compound & symmetry & case & method & remark & result \\
\hline
tetragonal AgYTe2(001)/eulytite-type Bi4Ge3O12(100) & - & - & r2SCAN+rVV10 with HSE06 band edges & this method missed its lab check & conduction offset (film less substrate) -0.29 eV \\
Ti2CrNiIr2Al2 & P-4m2, #115 & - & r2SCAN with spin–orbit coupling & - & orbital moments (spins along c, Ti) -0.014 μB; orbital moments (spins along c, Cr) 0.044 μB; orbital moments (spins along c, Ni) 0.026 μB; orbital moments (spins along a, Cr) 0.046 μB; orbital moments (spins along a, Ni) 0.027 μB \\
(O2)FeF6 & P-1, #2 & - & r2SCAN+rVV10 & - & distance to the next valence band of its spin 0.18 eV \\
La2TaIr3 & R-3m, #166 & - & DFT-r2SCAN & - & field gradient Vzz (Ir) 18.6 ×10²¹ V/m²; field gradient's asymmetry (Ir) 0.33; quadrupole coupling size (Ir) 367 MHz; highest NQR line (Ir) 187 MHz \\
La3CuSnS7 & P63 & - & r2SCAN with spin–orbit coupling & - & undoped conductivity over relaxation time (900 K) 1.9e-05 ×10¹⁸ per Ω m s \\
Ba2AuAs2 & C2/m, #12 & 197Au Mössbauer spectrum & r2SCAN+rVV10 & - & quadrupole splitting (Au) 4.85 mm/s; field gradient Vzz (Au) 45.0 ×10²¹ V/m²; field gradient's asymmetry (Au) 0.31 \\
PdV4S8 & I-4m2, #119 & - & DFT-r2SCAN & - & states at Fermi level 0.19 per eV per atom; unenhanced Sommerfeld coefficient 5.7 mJ/(mol K²) \\
Bi6GeTe10 & R-3m, #166 & - & HSE06 with spin–orbit coupling & - & undoped conductivity over relaxation time (c, 300 K) 0.032 ×10¹⁸ per Ω m s; undoped conductivity over relaxation time (c, 600 K) 0.28 ×10¹⁸ per Ω m s \\
MnOs2O8 & P-1, #2 & - & r2SCAN+rVV10 & - & field gradient's asymmetry (Mn) 0.37; field gradient Vzz (Os) -15.1 ×10²¹ V/m²; field gradient's asymmetry (Os) 0.34 \\
InUBr5 & C2/c, #15 & - & r2SCAN+U shifted to the HSE06 gap & - & onset of direct absorption at 10 per μm 3.90 eV \\
CaMgAu2Ga & I-4m2, #119 & - & DFT-r2SCAN & - & field gradient Vzz (Au) -20.1 ×10²¹ V/m²; field gradient's asymmetry (Au) 0.92; quadrupole coupling size (Au) 266 MHz; highest NQR line (Au) 150 MHz \\
Pn-3m Cu2O(111) on R3m Sb2TeSe2(0001) & - & - & r2SCAN+rVV10 & - & interface dipole 0.61 eV \\
Ba5NbN4F2 & Amm2, #38 & - & DFT-r2SCAN & - & energy above hull 63 meV/atom; cohesive energy 4.89 eV/atom \\
CsLiAmO3 & Cmcm & - & DFT-HSE06 & - & computed band gap 1.3 eV \\
Sr3AuAl3Ge2 & P-62m, #189 & - & DFT-r2SCAN & - & field gradient Vzz (Au) -0.70 ×10²¹ V/m²; field gradient's asymmetry (Au) 0.00 \\
CaIrPdGa2 & P4/nmm, #129 & 193Ir Mössbauer spectrum & DFT-r2SCAN & - & quadrupole splitting (Ir) -1.81 mm/s; field gradient Vzz (Ir) -11.7 ×10²¹ V/m²; field gradient's asymmetry (Ir) 0.00 \\
CrFeCoGe & Imm2, #44 & - & r2SCAN with spin–orbit coupling & - & orbital moments (spins along a, Cr) -0.005 μB; orbital moments (spins along a, Fe) 0.033 μB; orbital moments (spins along c, Cr) -0.008 μB; orbital moments (spins along c, Fe) 0.037 μB \\
Zr4IrAl & I422 & - & DFT-r2SCAN & - & field gradient Vzz (Ir) -9.73 ×10²¹ V/m²; field gradient's asymmetry (Ir) 0.00 \\
Li3SrCrN3 & R-3, #148 & - & r2SCAN shifted to the HSE06 gap & - & direct absorption at 589 nm 24 per μm \\
CuAu & C2/m, #12 & - & DFT-r2SCAN & - & quadrupole coupling size (Au) 81.4 MHz; highest NQR line (Au) 42.6 MHz \\
half-Heusler ScNiBi & F-43m & N on Bi's site & r2SCAN with HSE06 band edges & further charges may be stable & transition level above valence band (-1/-2) 0.06 eV; transition level below conduction band (-1/-2) 0.20 eV; transition level above valence band (-2/-3) 0.13 eV; transition level below conduction band (-2/-3) 0.13 eV \\
Y4IrSe3 & Cmmm, #65 & - & DFT-r2SCAN & - & field gradient Vzz (Ir) 11.2 ×10²¹ V/m²; field gradient's asymmetry (Ir) 0.87; quadrupole coupling size (Ir) 221 MHz; highest NQR line (Ir) 123 MHz \\
rhombohedral LaAlO3 & R-3c, #167 & Mg–Si defect pair (Mg_{Al}–Si_{Al}) & PBE0 & a level of Mg_Al–Si_Al may be missing & binding energy (positive if they attract) (Mg_Al(+1) + Si_Al(+1) → Mg_Al–Si_Al(+2)) 0.10 eV; binding energy (positive if they attract) (Mg_Al(0) + Si_Al(+1) → Mg_Al–Si_Al(+1)) 0.19 eV; binding energy (positive if they attract) (Mg_Al(-1) + Si_Al(+1) → Mg_Al–Si_Al(0)) 0.29 eV \\
Li2CaGeO4 & I-42m, #121 & Ge-site vacancy (V_{Ge}) & DFT-HSE06 & further charges may be stable & transition level above valence band (-2/-4) 3.71 eV; transition level below conduction band (-2/-4) 2.46 eV \\
CaFe2Si2 & I4/mmm, #139 & - & r2SCAN with spin–orbit coupling & - & magnetic anisotropy constant 0.29 MJ/m³; magnetic anisotropy energy 0.071 meV per magnetic atom \\
BiScSe3 & R3m, #160 & - & r2SCAN+rVV10 and r2SCAN & - & hole polaron mass 0.94 m_e \\
BaSrAu2As2 & P-3m1, #164 & - & r2SCAN+rVV10 & - & field gradient Vzz (Au) 46.9 ×10²¹ V/m²; field gradient's asymmetry (Au) 0.00; quadrupole coupling size (Au) 620 MHz; highest NQR line (Au) 310 MHz \\
cubic Si(111)/monoclinic ZnSiO3(100) junction & - & - & r2SCAN+rVV10 & - & work of separation 1.45 J/m²; interface dipole 0.53 eV \\
Ni(CO3)(O2) & P1, #1 & - & r2SCAN+U+rVV10 & - & energy above hull 144 meV/atom; density 3.18 g/cm³ \\
Y2IrPd3Ge4 & P-4m2 & 193Ir Mössbauer spectrum & DFT-r2SCAN & - & quadrupole splitting (Ir) -1.54 mm/s; field gradient Vzz (Ir) -9.97 ×10²¹ V/m²; field gradient's asymmetry (Ir) 0.00 \\
Mn(CO3)(O2) & P1, #1 & - & r2SCAN+U+rVV10 & - & elastic constant (C11) 76.5 GPa; elastic constant (C12) 34.1 GPa; elastic constant (C13) 15.5 GPa; elastic constant (C22) 123 GPa; elastic constant (C23) 12.9 GPa; elastic constant (C33) 22.1 GPa \\
Li2ScIO6 & R3 & interstitial O, in equilibrium with the phases into which the crystal would decompose & r2SCAN with HSE06 band edges & - & formation energy with Fermi level at valence band top (charge +2) -0.47 eV; formation energy with Fermi level at valence band top (charge +1) 0.88 eV \\